First-principles data

| Compound | Case | Functional | Remark | Result |
|---|---|---|---|---|
| oxidative attack of peracetic acid on the Ge–Sn bond of GeH2(OH)–SnH3 (a cluster mimicking GeSn) in aqueous medium | 3 further explicit waters, etchant at 1 mol/L, one-step oxidation | PBE0-D3(BJ)/SMD//B3LYP-D4 | this method missed its lab check; the change with temperature is unreliable; another saddle is lower in this method | log10 of the Eyring rate per bond in s⁻¹ (80 °C, 1 mol/L of etchant) -4.3 |
| neutral hydrolysis of the Nb–N bond of NbO(OH)2-NHNbO(OH)2 (a model cluster for the oxidized niobium nitride surface) in water | 3 further explicit waters, in pure water, hydrolysis | r2SCAN-D4/SMD//B3LYP-D4 | this method missed its lab check; the change with temperature is unreliable; the metal has fewer neighbors than in many solids, so may react far more easily than its film; the metal may hold too few waters; ωB97M-V's barriers on metals are below measured ones; forms with a further bridge, which can be much lower, were left out | log10 of the Eyring rate per bond in s⁻¹ (80 °C, in pure water) 8.7; log10 of the Eyring rate per bond in s⁻¹ (160 °C, in pure water) 9.6 |
| the aqueous cleavage of the Si-C bond of Si(OH)2-CH2 in the ring Si(OH)2CH2(SiH2CH2) (a cluster model of SiC or SiCO) by HF2⁻ | 3 further explicit waters, etchant at 1 mol/L, associative path | r2SCAN-D4/SMD//B3LYP-D4 | this method missed its lab check; the change with temperature is unreliable | log10 of the Eyring rate per bond in s⁻¹ (80 °C, 1 mol/L of etchant) 1.0 |
| aqueous-phase germanium–silicon bond oxidation of GeH2(OH)-SiH3 (a model cluster for SiGe) with H2O2 as the oxidant and F⁻ present | 3 further explicit waters, etchant at 1 mol/L, its parts already together, multistep oxidation | PBE0-D3(BJ)/SMD//B3LYP-D4 | this method missed its lab check; the change with temperature is unreliable; ωB97M-V's barriers for Ge and SiGe are far above those from measured etch rates | log10 of the Eyring rate per bond in s⁻¹ (80 °C, 1 mol/L of preassociated etchant) 1.1 |
| splitting of the silicon model compound Si(SiH3)(OH)2-SiH3 at the Si-Si bond by the OH⁻ anion in water | 4 further explicit waters, etchant at 1 mol/L, associative path | PBE0-D3(BJ)/SMD//B3LYP-D4 | this method missed its lab check; the change with temperature is unreliable | log10 of the Eyring rate per bond in s⁻¹ (80 °C, 1 mol/L of etchant) 3.4 |
| the aqueous cleavage of the Mo-O bond of MoO2(OH)-OMoO2OH (a cluster model of MoO3) by water | 1 further explicit water, in pure water, hydrolysis | PBE0-D3(BJ)/SMD//B3LYP-D4 | this method missed its lab check; the change with temperature is unreliable; the metal has fewer neighbors than in many solids, so may react far more easily than its film; the metal may hold too few waters; ωB97M-V's barriers on metals are below measured ones; forms with a further bridge, which can be much lower, were left out | log10 of the Eyring rate per bond in s⁻¹ (80 °C, in pure water) 7.1; log10 of the Eyring rate per bond in s⁻¹ (160 °C, in pure water) 6.6 |
| hydrolytic cleavage of the Si–N bond of Si(NH2)2-NH in the cyclic silicon nitride cluster Si(NH2)2NH(SiH2NH)3 by aqueous acid (H3O⁺) | 3 further explicit waters, etchant at 1 mol/L, associative path | ωB97M-V/C-PCM//B3LYP-D4 | this method missed its lab check; the change with temperature is unreliable; probably overstates the barrier, as another protonated group would leave first; ωB97M-V's Si-N barriers are far below those from measured etch rates | log10 of the Eyring rate per bond in s⁻¹ (80 °C, 1 mol/L of etchant) 3.4; log10 of the Eyring rate per bond in s⁻¹ (160 °C, 1 mol/L of etchant) 5.1 |
| aqueous-phase H2O2 oxidation of the Si(SiH3)F2-SiH3 cluster model of Si at its Si-Si bond | 2 further explicit waters, etchant at 1 mol/L, multistep oxidation | LC-ωPBE-D3(BJ)/SMD//B3LYP-D4 | this method missed its lab check; the change with temperature is unreliable | log10 of the Eyring rate per bond in s⁻¹ (80 °C, 1 mol/L of etchant) 0.0 |
| aqueous Ge-O scission with H3PO4 as the etching species (Ge(OH)3-OSiH3 cluster for SiGe oxide) | 4 further explicit waters, etchant at 1 mol/L, associative path | ωB97M-V/C-PCM//B3LYP-D4 | this method missed its lab check; the change with temperature is unreliable | log10 of the Eyring rate per bond in s⁻¹ (80 °C, 1 mol/L of etchant) 3.3; log10 of the Eyring rate per bond in s⁻¹ (160 °C, 1 mol/L of etchant) 2.9 |
| Y-O bond-breaking step in the wet etch of Y(OH)2(H2O)-OSi(OH)3 (cluster model of Y silicate) by aqueous H2O2 (O-O bond retained) | 3 further explicit waters, etchant at 1 mol/L, a path on which the metal first binds the new group | LC-ωPBE-D3(BJ)/SMD//B3LYP-D4 | this method missed its lab check; the change with temperature is unreliable; the metal has fewer neighbors than in many solids, so may react far more easily than its film; the metal may hold too few waters; ωB97M-V's barriers on metals are below measured ones; forms with a further bridge, which can be much lower, were left out | log10 of the Eyring rate per bond in s⁻¹ (80 °C, 1 mol/L of etchant) 7.6 |
| wet-chemical Ge-Si bond oxidation in SiGe (GeH(SiH3)(OH)-SiH3 cluster) by aqueous H2O2 containing HCl | 3 further explicit waters, etchant at 1 mol/L, its parts already together, multistep oxidation | PBE0-D3(BJ)/SMD//B3LYP-D4 | this method missed its lab check; the change with temperature is unreliable; ωB97M-V's barriers for Ge and SiGe are far above those from measured etch rates | log10 of the Eyring rate per bond in s⁻¹ (80 °C, 1 mol/L of preassociated etchant) -1.9 |
| the aqueous cleavage of the Ge-O bond of Ge(GeH3)3-OH (a cluster model of germanium) by F⁻ | 3 further explicit waters, etchant at 1 mol/L, associative path | LC-ωPBE-D3(BJ)/SMD//B3LYP-D4 | this method missed its lab check; rough, as its top isn't a saddle | log10 of the Eyring rate per bond in s⁻¹ (25 °C, 1 mol/L of etchant) -1.8 |